{"compound": "C15 ZrZn2", "space_group": "Fd-3m, cubic", "method": "DFT (PBEsol)", "minority-spin electron-phonon coupling constant λ": 0.83, "λtr (minority spin)": 0.87}
{"compound": "GdBi2O4Br", "space_group": "P4/mmm, tetragonal", "system": "calculated at 600 K", "method": "DFT (r2SCAN)", "phonon thermal conductivity along the a axis [W/m-K]": 4.3, "κ_lat (b axis) [W/m-K]": 4.3, "κL along c [W/m-K]": 0.75}
{"compound": "ordered Cd0.6Zn0.4Te0.2Se0.8", "space_group": "Imm2, orthorhombic", "method": "r²SCAN+rVV10 and r²SCAN", "Fröhlich coupling constant α for electrons": 0.348, "electron-polaron binding energy Eb [meV]": 9.0, "electron polaron effective mass [m_0]": 0.11, "valence-band Fröhlich constant": 1.01, "polaronic binding energy of a hole [meV]": 26, "hole polaron effective mass [m_0]": 0.73}
{"compound": "AgInGeSe4", "space_group": "I-4, tetragonal", "method": "r²SCAN+rVV10", "one-dimensional r.m.s. amplitude of vibration of silver atoms at 298 K [Å]": 0.173, "one-dimensional r.m.s. amplitude of vibration of indium atoms at 298 K [Å]": 0.127, "one-dimensional r.m.s. amplitude of vibration of germanium atoms at 298 K [Å]": 0.119, "one-dimensional r.m.s. amplitude of vibration of selenium atoms at 298 K [Å]": 0.131}
{"compound": "niobium arsenide", "space_group": "P-6m2, hexagonal", "method": "DFT (r2SCAN)", "ħω_max [meV]": 36}
{"compound": "monoclinic wolframite-type copper tungstate", "system": "calculated at 600 K", "method": "DFT (r2SCAN)", "κL ∥ a (within one 100 nm grain) [W/m-K]": 3.0, "lattice thermal conductivity κL of an individual 100 nm crystallite along the b axis [W/m-K]": 2.7, "intragrain lattice thermal conductivity along c for a grain size of 100 nm [W/m-K]": 3.0}
{"compound": "ordered MgTe0.75S0.25", "space_group": "Pmn21, orthorhombic", "system": "free holes", "method": "r²SCAN + SOC", "Seebeck coefficient at 900 K and a carrier concentration of 1e+18 cm⁻³ [μV K⁻¹]": 741, "Seebeck coefficient at 900 K and a carrier concentration of 1e+19 cm⁻³ [μV K⁻¹]": 543, "Seebeck coefficient at 900 K and a carrier concentration of 1e+20 cm⁻³ [μV K⁻¹]": 346, "Seebeck coefficient at 900 K and a carrier concentration of 1e+21 cm⁻³ [μV K⁻¹]": 156}
{"compound": "ZnInAlS4", "space_group": "I-4, tetragonal", "method": "DFT (r2SCAN)", "rms thermal displacement of Zn atoms parallel to c at 298 K [Å]": 0.116, "Zn RMS displacement ⊥ c at 298 K [Å]": 0.108, "rms thermal displacement of In atoms parallel to c at 298 K [Å]": 0.111, "In RMS displacement ⊥ c at 298 K [Å]": 0.100, "rms thermal displacement of Al atoms parallel to c at 298 K [Å]": 0.092, "Al RMS displacement ⊥ c at 298 K [Å]": 0.104}